[SCAN+rVV10] orthorhombic CdAlInO4 (Imma): formation energy referenced to the Fd-3m phases of CdIn2O4 and CdAl2O4 = 33.81 meV atom⁻¹